A neutral missing S atom (site 1 of 7) in ordered NbMoS3.5Se0.5 (Pm, no. 6) (supercell size: 24 atoms, reference: pure elements) was studied in rev-vdW-DF2 (remark: doubtful: it includes the strain energy of another functional's geometry), where its ΔE_f equals 3.22 eV.
A Mg-for-Ti substitution in TiGa6 (P63/mmc, no. 194) (site fraction 1/6) was studied in LDA, where its near-Fermi-level density of states (DOS, window half-width ≈ 0.4 eV) equals 0.381 states/eV per atom.
Sr8RhAu2(110) surface (C2/m, no. 12) (t_film = 7.6 Å) was studied in r²SCAN, where its γ_surf equals 0.48 J/m^2.
Within r²SCAN, rock-salt ZnO(110) surface (Fm-3m, no. 225) (t_film = 7.6 Å) (remark: doubtful: the gap is so narrow that the bands may be crossed or inverted) is found to have a calculated lowest direct band-gap energy E_dir of 0.167 eV. Experiment gives bulk ZnO (hexagonal, P63mc) a band gap of 3.35 eV.
A Pb-for-Bi substitution in trirutile MgBi2O6 (site fraction 1/8) was studied in r²SCAN, where its lattice constant a equals 4.856 angstrom, its cell parameter along the c axis equals 9.777 angstrom, its mean distance between the dopant and its 6 nearest neighbours equals 2.160 angstrom and its ΔV_atom/V_atom equals 0.697 %.
BeO(0001) surface (P63/m, no. 176) (t_film = 6.9 Å) was studied in r²SCAN, where its ionization potential equals 7.73 eV.
Within HSE06, a (110) surface slab of TiNbMnRu (≈9 Å thick, Mn → Ni substitution at the outermost Mn sites) is found to have a work function Φ of 4.54 eV.
Within PBEsol, MgAcReO6(11-20) surface (P312, no. 149) (t_film = 7.9 Å) is found to have an ionization potential of 6.38 eV.